formula  system  theory  remark  highest filled level relative to the wurtzite film's (aligned at the anions) [eV]  lowest empty level relative to the wurtzite film's (aligned at the anions) [eV]
AlN in the flat-layer P6_3/mmc-type hexagonal structure (planarity imposed), 33.3% of cation sites occupied by Y  Al₃₂Y₁₆N₄₈ SQS supercell, one configuration, coherent with wurtzite (0001) at +3% biaxial strain  HSE06 on r²SCAN+rVV10 geometries  not checked against measurements  0.87  -0.31
AlN in the flat-layer P6_3/mmc-type hexagonal structure (planarity imposed), with Ca on 16.7% and Zr on 16.7% of cation sites  Al₃₂Ca₈Zr₈N₄₈ SQS supercell, one configuration, coherent with wurtzite (0001) at +2% biaxial strain  HSE06 on r²SCAN+rVV10 geometries  not checked against measurements  0.42  -0.55
layered hexagonal (held flat) AlN with Ca on 8.33% of the cation sites and Hf on 8.33% of the cation sites  clamped to the wurtzite phase's (0001) plane at +3% biaxial strain, one quasi-random Al40Ca4Hf4N48 cell  HSE06 on r²SCAN+rVV10 geometries  not checked against measurements  0.73  -0.01